DFT results

According to rev-vdW-DF2//r2SCAN+rVV10, the reaction O-H* + IiPr → O* and (IiPr·H)* (IiPr = 1,3-diisopropylimidazol-2-ylidene) on amorphous SiO2 film surface with an areal OH density of 4.1/nm² (1.45 nm² supercell) (remark: not checked against measurements; one patch of a glass that a learned potential made; the reference surface relaxed to a lower form; the slab has a lower form) has a final-state energy with products adsorbed, relative to reactants at infinite separation of -2.38 eV.
According to optB88-vdW//rev-vdW-DF2, Mo(NH)(CO)4* dissociation to Mo(CO)4* + NH* on β-Mo2N(001) (Mo/N termination) (remark: this method puts whole depositions too far uphill; a bond is so stretched that an adsorbate may be little more than its pieces; a ligand is bound by another atom than usual) has a reaction energy for separately adsorbed reactants and products of -0.13 eV.
At the rev-vdW-DF2 level, the reaction SiI2N(CH3)2* → SiIN(CH3)2* + I* on Si-terminated tetragonal WSi2(112) (remark: not checked against measurements) shows a reaction energy for separately adsorbed reactants and products of -0.27 eV.
According to RPBE//r2SCAN+rVV10, the reaction Sn (second layer) + Si (top layer) → Sn (top layer) + Si (second layer) (direct exchange between the top two layers; the two bonded atoms swap places directly, with no adatom or vacancy to help) on clean Si(001)-2×1, strained by +3.0% in its plane (2.51 nm² cell) (remark: not checked against measurements) has a reaction energy (ΔE_rxn) of -0.47 eV and a reaction energy for forming the product at the most favourable site found of -0.64 eV.
At the r2SCAN+rVV10//rev-vdW-DF2 level, Rh(CH2CHCH2)(CH2CCH2) dissociation into Rh(CH2CHCH2) and CH2CCH2 on the Si-terminated (011) surface of MnP-type RhSi (lattice axes b < a < c) (remark: this method puts whole depositions too far uphill) shows a reaction energy for separately adsorbed reactants and products of 0.00 eV.
According to rev-vdW-DF2, the reaction CF2O* → CF2* + O* on Ru(0001) (remark: not checked against measurements) has a reaction energy for separately adsorbed reactants and products of -0.56 eV.
According to optB88-vdW//r2SCAN+rVV10, the reaction MoO2Cl2 → MoO2Cl* + Cl* at a full inhibitor layer of acetic acid (bound by AcOH → C2H3O2* + ½ H2; 6.8 per nm²) on clean cobalt (0001) surface (1.47 nm² supercell) (remark: not checked against measurements) has a final-state energy with products adsorbed, relative to reactants at infinite separation of -0.11 eV.
According to r2SCAN+rVV10, the reaction O-H* + AlMe3 → O-AlMe2* + CH4 (AlMe3 = trimethylaluminium) at a full inhibitor layer of acetic acid (bound by AcOH + OH* → C2H3O2* + H2O; 5.4 per nm²), less one molecule per cell, on amorphous Al2O3 with 7.2 OH per nm² (1.11 nm² cell) (remark: not checked against measurements; one patch of a glass that a learned potential made; the reference layer relaxed to a lower form; the slab has a lower form) has a final-state energy with products adsorbed, relative to reactants at infinite separation of -2.27 eV and an energy of the separated products relative to the separated reactants of -2.14 eV.
According to r2SCAN on r2SCAN+rVV10 geometries, the reaction P=O + HF → P(F)-OH of one molecule with one P=O bond in borophosphosilicate glass with three B and two P to 14 Si (modelled as Si28B6P4O75) (lowest found in a search over such bonds) (remark: the same calculation in r2SCAN+rVV10 missed its lab check on reaction energies; the glass is a bond-switching model) has a ΔEr with respect to the isolated gas molecule and the empty glass host (exothermic if < 0) of -0.43 eV.
At the rev-vdW-DF2 level, the reaction CHOH* → COH* + H* on Si-terminated PtSi(011) (axes b < a < c) (remark: not checked against measurements; the surface itself rearranges) shows a reaction energy for separately adsorbed reactants and products of 0.38 eV.
At the rev-vdW-DF2 level, decomposition of adsorbed CHCHCC to adsorbed C2H2 and adsorbed C2 on Al/Ir-terminated IrAl(110) (remark: not checked against measurements) shows a reaction energy for separately adsorbed reactants and products of -0.18 eV.
According to rev-vdW-DF2//r2SCAN+rVV10, the reaction RuO2(μ-O)2* + H2 → (RuO2(μ-O)2·H2)* (with its H-H bond parted) on amorphous Si3N4 with 4.3 NH2 and 4.3 NH per nm², carrying the product of RuO4 → RuO4* (with new covalent bonds) (1.16 nm² supercell) (remark: not checked against measurements; its edge-sharing tetrahedra may be unusually reactive; one patch of a glass that a learned potential made; the precursor's own reaction is doubtful; the slab has a lower form) has a final-state energy with products adsorbed, relative to reactants at infinite separation of -2.00 eV.
At the r2SCAN+rVV10 level, the etch step (*Si)2(*SiF)GeF + F2(g) → (*Si)(*SiF)GeF2 + *SiF (F2 breaking the Ge-Si back bond) on Si0.5Ge0.5(100)-(2×1), with one F on each dimer atom (at a site where one Ge atom starts bonded to F at 1.74, Si at 2.40, Si at 2.41, Si at 2.46 Å, 1.22 nm² cell) (remark: not checked against measurements; one random arrangement of the alloy) shows an energy of the product relative to the separated reactants of -6.46 eV.
According to optB88-vdW//rev-vdW-DF2, the reaction SiH* → H* + Si* on Si/Ti-terminated C54-TiSi2(131) (axes a < b < c) (remark: not checked against measurements) has a reaction energy for separately adsorbed reactants and products of -0.04 eV.
At the rev-vdW-DF2 level, the reaction MoO2(acac)2* + H* → MoO2(acac)* + Hacac* on Mo(110) (Hacac: acetylacetone (enol), acac: acetylacetonate) (remark: this method puts whole depositions too far uphill) shows a reaction energy for separately adsorbed reactants and products of -0.34 eV.
At the r2SCAN+rVV10 level, the reaction O-H* + Hf(NO3)4 → O-Hf(NO3)3* + HNO3 on amorphous MoO3 with 4.1 OH/nm² (model of the native oxide on Mo) (1.46 nm² supercell) (remark: not checked against measurements; one patch of a glass that a learned potential made) shows a final-state energy with products adsorbed, relative to reactants at infinite separation of -0.70 eV.
At the optB88-vdW//r2SCAN+rVV10 level, the reaction [C6H13S]* + MoO2Cl2 → Cl* + [C6H13S]MoO2Cl at a full inhibitor layer of hexanethiol (bound by HexSH → C6H13S* + ½ H2; 5.6 per nm²), less one molecule per cell, on clean TiN(100) (1.78 nm² supercell) (remark: not checked against measurements) shows an energy of the separated products relative to the separated reactants of 0.41 eV.
According to optB88-vdW//rev-vdW-DF2, the reaction CH2NH2* → CH2* + NH2* on Al-terminated RuAl(100) (remark: not checked against measurements) has a reaction energy for separately adsorbed reactants and products of -0.26 eV.
According to r2SCAN+rVV10//rev-vdW-DF2, CH2OH* → CHOH* + H* on Al/Rh-terminated RhAl(110) (remark: not checked against measurements) has a reaction energy for separately adsorbed reactants and products of 0.11 eV.
According to rev-vdW-DF2//r2SCAN+rVV10, the reaction H* + H* → H2(g) (recombinative desorption) at two neighbouring top atoms (In-H and Ga-H) on GaN(0001):H (fractional H surface coverage 0.75, slab supercell with 1.05 nm² surface area per side) (remark: not checked against measurements) has an energy of reaction to the separated products of 1.24 eV, a ΔE_rxn (adsorbed products, before desorption) of 1.11 eV and an E_des of the gaseous product of 0.13 eV.
At the rev-vdW-DF2 level, the reaction Ir(CH2CHCHCH2)(Cp)* + H* → Ir(CH2CHCHCH2)* + CpH* on Ir(111) (remark: this method puts whole depositions too far uphill) shows a reaction energy for separately adsorbed reactants and products of -2.62 eV.
At the optB88-vdW//r2SCAN+rVV10 level, the reaction [C4H9S]* + MoO2Cl2 → Cl* + [C4H9S]MoO2Cl at a full inhibitor layer of butanethiol (bound by BuSH → C4H9S* + ½ H2; 5.4 per nm²) on bare Pt(111) (1.67 nm² cell) (remark: not checked against measurements) shows an energy of the separated products relative to the separated reactants of 1.04 eV.
At the optB88-vdW//r2SCAN+rVV10 level, the reaction MoCl5 → MoCl4* + Cl* at a full inhibitor layer of methanesulfonic acid (bound by MeSO3H → CH3SO3* + ½ H2; 6.1 per nm²), less one molecule per cell, on clean tungsten (110) surface (1.48 nm² supercell) (remark: not checked against measurements; the inhibitors move aside, over an unknown barrier) shows a final-state energy with products adsorbed, relative to reactants at infinite separation of -1.76 eV.
According to optB88-vdW//rev-vdW-DF2, the reaction ScI* → Sc* + I* on Al/Sc-terminated Al3Sc(111) precovered with 13.8 Al per nm² (1.16 nm² cell) (remark: this method puts whole depositions too far uphill) has a reaction energy for separately adsorbed reactants and products of 1.10 eV.
At the optB88-vdW//r2SCAN+rVV10 level, the reaction Si-H* + MoCl5 → Si-MoCl4* + HCl at a full inhibitor layer of butylphosphonic acid (bound by BuPO3H2 + H* → PC4H10O3* + H2; 5.1 per nm²), less one molecule per cell, on Si(100)-(2×1) with H-Si-Si-H surface dimers (one H per dimer atom) (1.18 nm² supercell) (remark: not checked against measurements; the separated products may be too high) shows an energy of the separated products relative to the separated reactants of 1.00 eV.
According to r2SCAN+rVV10, the reaction [C6H6N]* + MoCl5 → Cl* + [C6H6N]MoCl4 at a full inhibitor layer of aniline (bound by aniline + OH* → C6H6N* + H2O; 2.7 per nm²), less one molecule per cell, on amorphous TiO2 with 4.1 OH per nm² (1.46 nm² cell) (remark: not checked against measurements; one patch of a glass that a learned potential made; the separated products may be too high) has an energy of the separated products relative to the separated reactants of -0.88 eV.
According to HSE06-D3(BJ)//r2SCAN+rVV10, the reaction O-H* + MoO2Cl2 → O-MoO2Cl* + HCl at a full inhibitor layer of trimethoxy(propyl)silane (bound by Si(nPr)(OMe)3 + H* → SiC5H13O2* + CH4O; 1.6 per nm²), less one molecule per cell, on amorphous Ta2O5 film surface with an areal OH density of 4.7/nm² (1.27 nm² supercell) (remark: not checked against measurements; one patch of a glass that a learned potential made; the slab has a lower form) has an energy of the separated products relative to the separated reactants of -0.17 eV.
At the r2SCAN+rVV10//rev-vdW-DF2 level, the surface reaction AlH2Cl* → AlH2* + Cl* on the Al-terminated γ-TiAl(110) surface (remark: this method puts whole depositions too far uphill; a bond is so stretched that an adsorbate may be little more than its pieces; the slab's lower magnetic state isn't used) shows a reaction energy for separately adsorbed reactants and products of 0.54 eV.
According to r2SCAN+rVV10//rev-vdW-DF2, the reaction RuCp2* → Ru(cyclo[CCHCHCHCH])(Cp)* + H* on Ru/Si-terminated CsCl-type RuSi(110) (remark: this method puts whole depositions too far uphill) has a reaction energy for separately adsorbed reactants and products of -0.97 eV.
According to rev-vdW-DF2, the reaction SiF* → F* + Si* on Si-terminated NbSi2(10-12) (remark: not checked against measurements) has a reaction energy for separately adsorbed reactants and products of 0.30 eV.
At the r2SCAN+rVV10 level, the reaction H* + H* → H2(g) (recombinative desorption) at two neighbouring top atoms (Ga-H and Ga-H) on GaN(0001):H (fractional H surface coverage 0.75, slab supercell with 1.05 nm² surface area per side) (remark: not checked against measurements) shows an energy of reaction to the separated products of 2.41 eV, a ΔE_rxn (adsorbed products, before desorption) of 2.19 eV and an E_des of the gaseous product of 0.22 eV.
At the RPBE//rev-vdW-DF2 level, CHNH2* dissociation into NH2* + CH* on the silicon-terminated (210) surface of TiSi (b < c < a setting) (remark: not checked against measurements) shows a reaction energy for separately adsorbed reactants and products of -0.16 eV.